According to DFT-PBE, CLYC (CLYC) has a min. optical phonon freq. at Γ (imag. as negative) of 43.91 1/cm, a mean clamped-ion dielectric constant of 2.878, an isotropically averaged refractive index n(λ → ∞) of 1.696 and a birefringence Δn (ne − no) of 0.000. In experiments on Cs2LiYCl6 (Fm-3m), the refractive index is 1.81 (at 305 nm).
According to Stillinger-Weber (force field), Cd7HgTe8 [Cm] has a min. optical phonon freq. at Γ (imag. as negative) of 49.07 1/cm.
At the DFT-r2SCAN level, ZrSiC2 [P63mc] (-1.5% uniaxial strain along [0001]) shows a min. optical phonon freq. at Γ (imag. as negative) of 26.13 1/cm, a mean clamped-ion dielectric constant of 12.03 and an isotropically averaged refractive index n(λ → ∞) of 3.468.
At the PET-MAD-S 1.6 (machine-learned potential) level, LaYPt4Si4 [P4mm] shows a min. optical phonon freq. at Γ (imag. as negative) of 60.71 1/cm.
At the PBE+D3(BJ) level, ordered AlSe0.75S0.25 [P3m1] (in the unit cell of Ga4Se3S) shows a min. optical phonon freq. at Γ (imag. as negative) of 25.79 1/cm.
At the DFT (LDA) level, 1T-nickel ditelluride (uniaxial [0001] strain of -1%) shows a min. optical phonon freq. at Γ (imag. as negative) of 87.93 1/cm.
According to DFT-PBEsol, GeSi2 [Imma] (at 1.5 GPa) has a min. optical phonon freq. at Γ (imag. as negative) of 95.28 1/cm.
At the PET-OMAD-S (machine-learned potential) level, HfWO5 [Pmc21] shows a min. optical phonon freq. at Γ (imag. as negative) of 64.02 1/cm.